Formula	Case	Functional	Final number of boron vacancies (V_B)	Final number of nitrogen vacancies (V_N)	Residual misplaced atom count (interstitial, shifted or anti-site)	Number of atoms that replaced another atom of the same element	Final distance of the primary recoil atom from its original lattice site [angstrom]
BN	struck B lattice atom, hexagonal BN structure, bonded to 3 N, 192-atom cell at 0 K, at r2SCAN+rVV10's lattice, kicked about 3° off [10-10], 59° from pointing at a bonded neighbour, on a line that passes 0.1 Å from the N atom 2.9 Å ahead, one trajectory after a recoil of 67.5 eV	r2SCAN molecular dynamics	0.00	1	2	0.00	0.1